Computed values

Within harmonic transition-state theory on r2SCAN+rVV10//rev-vdW-DF2, the reaction N2* → 2 N* on Ru(10-11) (remark: the same calculation in rev-vdW-DF2 missed its lab check on barriers) is found to have a log10 of the forward rate constant in s⁻¹ (200 °C) of 3.8, a log10 of the forward rate constant in s⁻¹ (300 °C) of 5.4, a log10 of the forward rate constant in s⁻¹ (400 °C) of 6.6, a log10 of the backward rate constant in s⁻¹ (300 °C, per site at unit coverages) of -8.9 and a log10 of the reaction probability per collision from the gas (300 °C) of -2.0.